{"formula": "N₂O adsorbed on the Ir(111) surface precovered with 2.9 × 10^14 CH₂CHCH₂/cm²", "case": "slab area 1.03 × 10⁻¹⁴ cm² per cell", "xc": "r²SCAN+rVV10//rev-vdW-DF2", "remark": "the same calculation in rev-vdW-DF2 missed its lab check on clean surfaces", "ΔE_ads (negative for stable adsorption) [eV]": -1.11, "ΔE_ads relative to the clean surface (positive = weaker adsorption) [eV]": -0.37}
{"formula": "Sn(tBu)(NMe2)3 adsorbed on hydroxylated α-Al2O3(0001), with 15.3 bridging OH per nm²", "case": "coverage 0.73 per nm², intact", "xc": "HSE06-D3//r²SCAN+rVV10", "remark": "not checked against measurements", "binding energy to the surface (negative if bound) [eV]": -1.19}
{"formula": "trimethyl(pyrrolidino)silane adsorbed on amorphous SiO2 with 4.1 Si-CH3 per nm²", "case": "coverage 0.69 × 10¹⁴ cm⁻², molecular state", "xc": "r²SCAN+rVV10", "remark": "not checked against measurements; one small patch, and a learned potential made the glass", "binding energy to the surface (negative if bound) [eV]": -0.66}
{"formula": "OH on clean Mo(110)", "case": "coverage 0.89 × 10¹⁴ cm⁻², molecular state", "xc": "vdW-DF2", "remark": "the same calculation in r2SCAN+rVV10 missed its lab check", "binding energy to the surface (negative if bound) [eV]": -4.09}
{"formula": "GaEt3 adsorbed on Si(100)-(2×1), with one F on each dimer atom", "case": "coverage 0.85 × 10¹⁴ cm⁻², molecular state", "xc": "ωB97M-V//r²SCAN+rVV10", "remark": "not checked against measurements; at best metastable, as a reacted form is lower in r2SCAN+rVV10", "binding energy to the surface (negative if bound) [eV]": -0.65}
{"formula": "BH3 adsorbed on Ru(10-11)", "xc": "optB88-vdW//rev-vdW-DF2", "remark": "the same calculation in rev-vdW-DF2 missed its lab check", "ΔE_ads (negative for stable adsorption) [eV]": -2.79}
{"formula": "GaEt3 adsorbed on hydroxylated monoclinic HfO2(-111), with 2.3 terminal OH and 2.3 bridging OH per nm²", "case": "coverage 0.76 per nm², intact", "xc": "rev-vdW-DF2//r²SCAN+rVV10", "remark": "not checked against measurements", "binding energy to the surface (negative if bound) [eV]": -1.24}
{"formula": "Al(N(CH3)2)2Cl adsorbed on Al/Ni-terminated NiAl(110)", "xc": "RPBE//rev-vdW-DF2", "remark": "the same calculation in rev-vdW-DF2 missed its lab check", "ΔE_ads (negative for stable adsorption) [eV]": -1.04, "E_f [Al(s)/CH₄(g)/NH₃(g)/HCl(g)/H₂(g) references] [eV]": 2.16}